Relaxed structures from a DFT study of a neutral Bi atom on Sb's site in clean GaSb(110)

They can include metastable forms and reference structures, such as a clean host or a free molecule. Learned potentials proposed many of the starting structures, and made any amorphous part.

A slab (BiGa54H12Sb53), relaxed in r2SCAN+rVV10 with the first 24 atoms held:
120
Lattice="12.9505 0 0 0 12.2098 0 0 0 32.5" pbc="T T F"
H 2.158 3.586 6
H 6.475 3.586 6
H 10.792 3.586 6
H 2.158 9.691 6
H 6.475 9.691 6
H 10.792 9.691 6
H 0 0.906 6.122
H 4.317 0.906 6.122
H 8.634 0.906 6.122
H 0 7.011 6.122
H 4.317 7.011 6.122
H 8.634 7.011 6.122
Ga 0 0 7.404
Ga 4.317 0 7.404
Ga 8.634 0 7.404
Sb 2.158 4.579 7.404
Sb 6.475 4.579 7.404
Sb 10.792 4.579 7.404
Ga 0 6.105 7.404
Ga 4.317 6.105 7.404
Ga 8.634 6.105 7.404
Sb 2.158 10.684 7.404
Sb 6.475 10.684 7.404
Sb 10.792 10.684 7.404
Ga 2.158 2.965 9.508
Ga 6.475 2.965 9.507
Ga 10.792 2.965 9.507
Ga 2.158 9.07 9.507
Ga 6.475 9.07 9.507
Ga 10.792 9.07 9.507
Sb 0 1.441 9.584
Sb 4.317 1.441 9.583
Sb 8.634 1.441 9.583
Sb 0 7.545 9.583
Sb 4.317 7.545 9.583
Sb 8.634 7.545 9.583
Sb 2.158 4.485 11.683
Sb 6.475 4.485 11.682
Sb 10.792 4.485 11.682
Ga 0 6.01 11.723
Ga 4.317 6.01 11.723
Ga 8.634 6.01 11.722
Sb 2.158 10.589 11.682
Sb 6.475 10.589 11.682
Sb 10.792 10.589 11.682
Ga 0 12.115 11.723
Ga 4.317 12.115 11.723
Ga 8.634 12.115 11.722
Ga 6.475 2.961 13.849
Ga 10.792 2.961 13.849
Ga 2.158 9.066 13.849
Ga 6.475 9.066 13.849
Ga 10.792 9.066 13.849
Sb 0 1.435 13.868
Sb 4.317 1.435 13.868
Sb 8.634 1.435 13.867
Ga 2.158 2.961 13.851
Sb 0 7.54 13.868
Sb 4.317 7.54 13.868
Sb 8.634 7.54 13.868
Sb 2.158 4.482 16.02
Sb 6.475 4.482 16.017
Sb 10.793 4.482 16.017
Ga 0 6.008 16.017
Ga 4.316 6.008 16.017
Ga 8.634 6.007 16.016
Sb 2.158 10.587 16.017
Sb 6.475 10.588 16.016
Sb 10.792 10.588 16.017
Ga 0 12.114 16.017
Ga 4.316 12.113 16.017
Ga 8.634 12.114 16.016
Sb 0 1.435 18.167
Sb 4.316 1.435 18.166
Sb 8.633 1.436 18.164
Ga 2.158 2.962 18.193
Ga 6.474 2.962 18.188
Ga 10.792 2.962 18.188
Sb 0 7.54 18.165
Sb 4.317 7.54 18.165
Sb 8.633 7.54 18.163
Ga 2.158 9.067 18.188
Ga 6.475 9.067 18.186
Ga 10.791 9.067 18.186
Ga 4.319 6.01 20.312
Ga 8.634 6.01 20.31
Ga 12.949 6.01 20.312
Ga -0.001 12.112 20.313
Ga 4.318 12.112 20.313
Ga 8.634 12.116 20.311
Sb 2.159 4.479 20.367
Sb 6.476 4.475 20.362
Sb 10.791 4.475 20.362
Sb 2.159 10.578 20.364
Sb 6.477 10.58 20.359
Sb 10.791 10.58 20.359
Sb 0 1.459 22.465
Sb 4.316 1.459 22.465
Sb 8.633 1.458 22.466
Sb 4.321 7.561 22.467
Sb 8.634 7.563 22.465
Sb 12.946 7.561 22.467
Ga 2.158 3.004 22.586
Ga 6.475 3 22.584
Ga 10.792 3 22.584
Ga 2.158 9.098 22.584
Ga 6.476 9.105 22.579
Ga 10.791 9.105 22.58
Ga 4.341 5.584 24.182
Ga 8.634 5.566 24.154
Ga 12.928 5.584 24.182
Ga 0 11.67 24.153
Ga 4.318 11.67 24.153
Ga 8.634 11.671 24.156
Sb 6.489 4.28 24.93
Sb 10.779 4.28 24.929
Sb 2.159 10.387 24.926
Sb 6.476 10.386 24.924
Sb 10.792 10.386 24.925
Bi 2.159 4.247 25.048

A slab (BiGa54H12Sb53), relaxed in r2SCAN+rVV10 with the first 24 atoms held:
120
Lattice="12.9505 0 0 0 12.2098 0 0 0 32.5" pbc="T T F"
H 2.158 3.586 6
H 6.475 3.586 6
H 10.792 3.586 6
H 2.158 9.691 6
H 6.475 9.691 6
H 10.792 9.691 6
H 0 0.906 6.122
H 4.317 0.906 6.122
H 8.634 0.906 6.122
H 0 7.011 6.122
H 4.317 7.011 6.122
H 8.634 7.011 6.122
Ga 0 0 7.404
Ga 4.317 0 7.404
Ga 8.634 0 7.404
Sb 2.158 4.579 7.404
Sb 6.475 4.579 7.404
Sb 10.792 4.579 7.404
Ga 0 6.105 7.404
Ga 4.317 6.105 7.404
Ga 8.634 6.105 7.404
Sb 2.158 10.684 7.404
Sb 6.475 10.684 7.404
Sb 10.792 10.684 7.404
Ga 2.158 2.965 9.507
Ga 6.475 2.965 9.507
Ga 10.792 2.965 9.507
Ga 2.158 9.07 9.508
Ga 6.475 9.07 9.508
Ga 10.792 9.069 9.507
Sb 0 1.441 9.583
Sb 4.317 1.44 9.584
Sb 8.634 1.441 9.583
Sb 0 7.545 9.584
Sb 4.317 7.546 9.583
Sb 8.633 7.545 9.584
Sb 2.159 4.484 11.682
Sb 6.475 4.484 11.682
Sb 10.792 4.484 11.682
Ga 0 6.009 11.723
Ga 4.317 6.01 11.721
Ga 8.633 6.009 11.723
Sb 2.158 10.59 11.683
Sb 6.475 10.59 11.683
Sb 10.792 10.589 11.682
Ga 0 12.115 11.722
Ga 4.317 12.115 11.723
Ga 8.634 12.115 11.722
Ga 2.158 2.961 13.85
Ga 6.475 2.961 13.85
Ga 10.792 2.961 13.849
Ga 10.792 9.064 13.848
Sb 0 1.434 13.867
Sb 4.317 1.434 13.869
Sb 8.634 1.434 13.866
Sb 0.001 7.54 13.868
Sb 4.317 7.54 13.865
Sb 8.632 7.54 13.868
Ga 2.159 9.067 13.85
Ga 6.475 9.067 13.851
Sb 2.159 4.481 16.019
Sb 6.474 4.481 16.019
Sb 10.792 4.487 16.014
Ga 0.002 6.009 16.017
Ga 4.317 6.009 16.014
Ga 8.631 6.009 16.017
Sb 2.158 10.586 16.021
Sb 6.475 10.586 16.021
Sb 10.792 10.583 16.016
Ga 4.317 12.112 16.018
Ga 8.635 12.111 16.013
Ga 12.949 12.111 16.014
Sb 4.317 1.434 18.167
Sb 8.641 1.436 18.157
Sb 12.943 1.436 18.157
Ga 2.154 2.956 18.187
Ga 6.48 2.956 18.187
Ga 10.792 2.971 18.184
Sb 0 7.54 18.167
Sb 4.317 7.537 18.164
Sb 8.633 7.54 18.167
Ga 2.159 9.065 18.193
Ga 6.475 9.065 18.193
Ga 10.792 9.066 18.189
Ga 0.003 6.013 20.317
Ga 4.317 5.985 20.295
Ga 8.631 6.013 20.317
Ga 4.317 12.114 20.315
Ga 8.642 12.116 20.302
Ga 12.942 12.116 20.302
Sb 2.153 4.467 20.361
Sb 6.481 4.467 20.361
Sb 10.792 4.482 20.362
Sb 2.152 10.588 20.363
Sb 6.482 10.588 20.363
Sb 10.792 10.572 20.366
Sb 4.317 1.458 22.467
Sb 8.639 1.456 22.457
Sb 12.945 1.456 22.457
Bi 4.316 7.565 22.514
Sb 8.638 7.559 22.48
Sb 12.946 7.559 22.48
Ga 2.153 2.992 22.583
Ga 6.48 2.992 22.583
Ga 10.792 3.003 22.579
Ga 10.792 9.099 22.594
Ga 2.108 9.152 22.607
Ga 6.525 9.152 22.608
Ga 4.317 5.497 24.231
Ga 0.004 5.558 24.172
Ga 8.631 5.559 24.172
Ga 4.317 11.685 24.173
Ga 8.641 11.691 24.172
Ga 12.943 11.691 24.172
Sb 10.793 4.273 24.93
Sb 10.792 10.39 24.934
Sb 2.132 4.228 24.951
Sb 6.503 4.229 24.95
Sb 2.148 10.418 24.958
Sb 6.485 10.419 24.957

A slab (BiGa54H12Sb53), relaxed in r2SCAN+rVV10 with the first 24 atoms held:
120
Lattice="12.9505 0 0 0 12.2098 0 0 0 32.5" pbc="T T F"
H 2.158 3.586 6
H 6.475 3.586 6
H 10.792 3.586 6
H 2.158 9.691 6
H 6.475 9.691 6
H 10.792 9.691 6
H 0 0.906 6.122
H 4.317 0.906 6.122
H 8.634 0.906 6.122
H 0 7.011 6.122
H 4.317 7.011 6.122
H 8.634 7.011 6.122
Ga 0 0 7.404
Ga 4.317 0 7.404
Ga 8.634 0 7.404
Sb 2.158 4.579 7.404
Sb 6.475 4.579 7.404
Sb 10.792 4.579 7.404
Ga 0 6.105 7.404
Ga 4.317 6.105 7.404
Ga 8.634 6.105 7.404
Sb 2.158 10.684 7.404
Sb 6.475 10.684 7.404
Sb 10.792 10.684 7.404
Ga 2.158 2.964 9.504
Ga 6.475 2.964 9.507
Ga 10.793 2.964 9.507
Ga 2.159 9.071 9.508
Ga 6.476 9.07 9.507
Ga 10.792 9.07 9.507
Sb 0 1.439 9.584
Sb 4.317 1.439 9.584
Sb 8.634 1.44 9.584
Sb 0 7.546 9.583
Sb 4.317 7.546 9.583
Sb 8.634 7.545 9.584
Sb 2.158 4.485 11.676
Sb 6.474 4.484 11.681
Sb 10.793 4.484 11.681
Ga 0 6.011 11.723
Ga 4.317 6.011 11.723
Ga 8.633 6.007 11.721
Sb 2.158 10.589 11.684
Sb 6.476 10.589 11.683
Sb 10.792 10.589 11.682
Ga 0 12.115 11.725
Ga 4.317 12.115 11.725
Ga 8.634 12.115 11.724
Ga 2.158 2.963 13.841
Ga 6.474 2.963 13.849
Ga 10.794 2.963 13.849
Ga 6.478 9.062 13.847
Ga 10.789 9.063 13.848
Sb 0 1.435 13.87
Sb 4.316 1.435 13.87
Sb 8.634 1.44 13.866
Sb 0 7.539 13.87
Sb 4.317 7.539 13.87
Sb 8.634 7.534 13.867
Ga 2.158 9.065 13.851
Sb 2.158 4.483 16.008
Sb 6.476 4.483 16.02
Sb 10.791 4.483 16.02
Ga 4.318 6.008 16.021
Ga 8.633 6.01 16.022
Ga 12.949 6.009 16.021
Sb 2.158 10.586 16.019
Sb 6.484 10.586 16.013
Sb 10.784 10.586 16.013
Ga 4.323 12.104 16.014
Ga 8.634 12.121 16.015
Ga 12.944 12.105 16.015
Ga 2.158 2.929 18.149
Sb 4.325 1.422 18.162
Sb 8.633 1.436 18.169
Sb 12.942 1.423 18.163
Ga 6.474 2.963 18.19
Ga 10.792 2.963 18.19
Sb 8.633 7.541 18.172
Sb 4.323 7.551 18.164
Sb 12.944 7.551 18.163
Ga 2.158 9.069 18.193
Ga 6.48 9.077 18.189
Ga 10.787 9.077 18.189
Ga 4.358 6.041 20.32
Ga 8.634 6.006 20.318
Ga 12.909 6.041 20.32
Ga 0.002 12.115 20.322
Ga 4.315 12.116 20.322
Ga 8.634 12.116 20.318
Bi 2.159 4.459 20.388
Sb 6.482 4.472 20.369
Sb 10.785 4.472 20.369
Sb 2.159 10.579 20.37
Sb 6.475 10.582 20.372
Sb 10.792 10.582 20.372
Sb 4.325 1.441 22.493
Sb 12.942 1.441 22.493
Sb 8.633 1.456 22.476
Sb 4.326 7.573 22.484
Sb 8.634 7.563 22.472
Sb 12.941 7.573 22.484
Ga 6.475 2.998 22.593
Ga 10.792 2.998 22.593
Ga 2.158 9.103 22.591
Ga 6.482 9.113 22.602
Ga 10.785 9.113 22.602
Ga 2.158 2.956 22.677
Ga 0 5.569 24.17
Ga 4.318 5.568 24.17
Ga 8.634 5.567 24.164
Ga 4.328 11.651 24.181
Ga 8.634 11.678 24.179
Ga 12.94 11.651 24.181
Sb 6.477 4.282 24.936
Sb 10.792 4.282 24.936
Sb 2.159 10.375 24.941
Sb 2.159 4.305 24.98
Sb 6.489 10.378 24.955
Sb 10.778 10.378 24.955

A slab (BiGa54H12Sb53), relaxed in r2SCAN+rVV10 with the first 24 atoms held:
120
Lattice="12.9505 0 0 0 12.2098 0 0 0 32.5" pbc="T T F"
H 2.158 3.586 6
H 6.475 3.586 6
H 10.792 3.586 6
H 2.158 9.691 6
H 6.475 9.691 6
H 10.792 9.691 6
H 0 0.906 6.122
H 4.317 0.906 6.122
H 8.634 0.906 6.122
H 0 7.011 6.122
H 4.317 7.011 6.122
H 8.634 7.011 6.122
Ga 0 0 7.404
Ga 4.317 0 7.404
Ga 8.634 0 7.404
Sb 2.158 4.579 7.404
Sb 6.475 4.579 7.404
Sb 10.792 4.579 7.404
Ga 0 6.105 7.404
Ga 4.317 6.105 7.404
Ga 8.634 6.105 7.404
Sb 2.158 10.684 7.404
Sb 6.475 10.684 7.404
Sb 10.792 10.684 7.404
Ga 2.158 2.965 9.508
Ga 6.475 2.965 9.508
Ga 10.792 2.965 9.508
Ga 2.158 9.071 9.508
Ga 6.475 9.071 9.508
Ga 10.792 9.068 9.506
Sb 0 1.44 9.584
Sb 4.317 1.44 9.585
Sb 8.634 1.44 9.584
Sb 0.001 7.546 9.583
Sb 4.317 7.547 9.58
Sb 8.633 7.546 9.583
Sb 2.159 4.485 11.683
Sb 6.475 4.484 11.683
Sb 10.792 4.489 11.68
Ga 0.001 6.012 11.723
Ga 4.317 6.012 11.716
Ga 8.632 6.012 11.723
Sb 2.158 10.589 11.684
Sb 6.476 10.589 11.684
Sb 10.792 10.584 11.681
Ga 4.317 12.115 11.725
Ga 8.636 12.112 11.722
Ga 12.948 12.112 11.722
Ga 2.152 2.953 13.846
Ga 6.481 2.953 13.846
Ga 10.792 2.97 13.848
Sb 4.317 1.435 13.87
Sb 8.642 1.435 13.863
Sb 12.942 1.435 13.863
Sb -0.001 7.54 13.871
Sb 4.317 7.541 13.859
Sb 8.634 7.54 13.871
Ga 2.157 9.067 13.853
Ga 6.477 9.067 13.853
Ga 10.792 9.068 13.854
Sb 2.149 4.469 16.015
Sb 6.484 4.469 16.015
Sb 10.792 4.484 16.022
Ga 0.001 6.01 16.02
Ga 4.317 5.972 15.976
Ga 8.633 6.01 16.02
Sb 2.151 10.6 16.015
Sb 6.483 10.6 16.015
Sb 10.792 10.588 16.024
Ga 4.317 12.116 16.022
Ga 8.64 12.124 16.018
Ga 12.944 12.124 16.018
Sb 4.317 1.436 18.173
Sb 8.635 1.437 18.174
Sb 12.948 1.437 18.175
Ga 2.158 2.962 18.197
Ga 6.475 2.962 18.197
Ga 10.792 2.966 18.196
Bi 4.317 7.537 18.178
Sb 8.641 7.538 18.173
Sb 12.943 7.538 18.173
Ga 2.113 9.104 18.197
Ga 6.52 9.104 18.197
Ga 10.792 9.066 18.195
Ga 0.001 6.01 20.324
Ga 8.633 6.009 20.324
Ga 4.317 12.118 20.324
Ga 8.641 12.124 20.33
Ga 12.943 12.124 20.33
Sb 2.149 4.46 20.384
Sb 6.485 4.46 20.384
Sb 10.792 4.476 20.374
Ga 4.317 5.974 20.381
Sb 2.151 10.594 20.381
Sb 6.483 10.594 20.381
Sb 10.792 10.58 20.37
Sb 4.317 1.458 22.482
Sb 8.644 1.454 22.492
Sb 12.94 1.454 22.492
Sb 0 7.563 22.478
Sb 4.317 7.566 22.505
Sb 8.633 7.563 22.478
Ga 2.149 2.988 22.604
Ga 6.484 2.988 22.605
Ga 10.792 3.007 22.603
Ga 2.156 9.106 22.595
Ga 6.478 9.106 22.595
Ga 10.792 9.104 22.592
Ga 0 5.569 24.174
Ga 4.319 5.566 24.188
Ga 8.633 5.569 24.174
Ga 4.316 11.669 24.171
Ga 8.641 11.662 24.178
Ga 12.945 11.662 24.177
Sb 2.156 4.281 24.942
Sb 6.479 4.278 24.944
Sb 10.792 4.288 24.947
Sb 2.158 10.383 24.943
Sb 6.476 10.386 24.941
Sb 10.793 10.368 24.947

A slab (BiGa54H12Sb53), relaxed in r2SCAN+rVV10 with the first 24 atoms held:
120
Lattice="12.9505 0 0 0 12.2098 0 0 0 32.5" pbc="T T F"
H 2.158 3.586 6
H 6.475 3.586 6
H 10.792 3.586 6
H 2.158 9.691 6
H 6.475 9.691 6
H 10.792 9.691 6
H 0 0.906 6.122
H 4.317 0.906 6.122
H 8.634 0.906 6.122
H 0 7.011 6.122
H 4.317 7.011 6.122
H 8.634 7.011 6.122
Ga 0 0 7.404
Ga 4.317 0 7.404
Ga 8.634 0 7.404
Sb 2.158 4.579 7.404
Sb 6.475 4.579 7.404
Sb 10.792 4.579 7.404
Ga 0 6.105 7.404
Ga 4.317 6.105 7.404
Ga 8.634 6.105 7.404
Sb 2.158 10.684 7.404
Sb 6.475 10.684 7.404
Sb 10.792 10.684 7.404
Ga 2.153 2.959 9.504
Ga 6.481 2.959 9.504
Ga 10.792 2.971 9.508
Ga 2.156 9.071 9.51
Ga 6.477 9.071 9.51
Ga 10.792 9.072 9.51
Sb 4.317 1.441 9.584
Sb 8.64 1.441 9.581
Sb 12.944 1.441 9.581
Sb -0.001 7.545 9.585
Sb 4.317 7.547 9.579
Sb 8.635 7.545 9.585
Sb 2.15 4.473 11.68
Sb 6.484 4.473 11.68
Sb 10.792 4.486 11.687
Ga 0.001 6.012 11.726
Ga 4.317 5.977 11.688
Ga 8.633 6.012 11.726
Sb 2.151 10.602 11.679
Sb 6.483 10.602 11.679
Sb 10.792 10.589 11.688
Ga 4.317 12.119 11.727
Ga 8.64 12.124 11.724
Ga 12.944 12.124 11.724
Sb 4.317 1.435 13.875
Sb 8.636 1.435 13.877
Sb 12.948 1.435 13.877
Ga 2.158 2.96 13.857
Ga 6.476 2.96 13.857
Ga 10.792 2.965 13.858
Bi 4.317 7.54 13.884
Sb 8.641 7.538 13.877
Sb 12.943 7.538 13.876
Ga 2.112 9.104 13.857
Ga 6.521 9.104 13.858
Ga 10.792 9.066 13.858
Sb 2.15 4.468 16.037
Sb 6.484 4.468 16.037
Sb 10.792 4.483 16.029
Ga 0.001 6.009 16.03
Ga 8.633 6.009 16.03
Sb 2.15 10.6 16.037
Sb 6.484 10.6 16.037
Sb 10.792 10.588 16.028
Ga 4.317 12.116 16.027
Ga 8.64 12.124 16.036
Ga 12.944 12.124 16.036
Ga 4.317 5.972 16.082
Sb 4.317 1.434 18.18
Sb 8.642 1.435 18.189
Sb 12.942 1.435 18.189
Ga 2.152 2.954 18.209
Ga 6.481 2.954 18.209
Ga 10.792 2.971 18.207
Sb 0 7.54 18.179
Sb 4.317 7.54 18.198
Sb 8.634 7.54 18.179
Ga 2.157 9.067 18.201
Ga 6.477 9.067 18.201
Ga 10.792 9.068 18.199
Ga 0.002 6.011 20.329
Ga 4.317 6.011 20.346
Ga 8.632 6.011 20.329
Ga 4.317 12.112 20.327
Ga 8.637 12.109 20.332
Ga 12.947 12.109 20.332
Sb 2.159 4.475 20.378
Sb 6.475 4.475 20.378
Sb 10.792 4.481 20.38
Sb 2.159 10.578 20.378
Sb 6.476 10.578 20.377
Sb 10.792 10.572 20.38
Sb -0.001 1.456 22.484
Sb 4.317 1.457 22.481
Sb 8.635 1.456 22.484
Sb 0.002 7.561 22.486
Sb 4.317 7.562 22.5
Sb 8.632 7.561 22.487
Ga 2.157 2.997 22.597
Ga 6.476 2.997 22.598
Ga 10.792 2.999 22.597
Ga 2.158 9.104 22.601
Ga 6.475 9.104 22.601
Ga 10.792 9.099 22.601
Ga 0 5.562 24.176
Ga 4.319 5.56 24.184
Ga 8.634 5.561 24.176
Ga -0.001 11.669 24.175
Ga 4.316 11.672 24.173
Ga 8.637 11.67 24.176
Sb 2.157 4.276 24.944
Sb 6.478 4.273 24.946
Sb 10.792 4.276 24.945
Sb 2.158 10.387 24.945
Sb 6.476 10.39 24.944
Sb 10.793 10.382 24.946
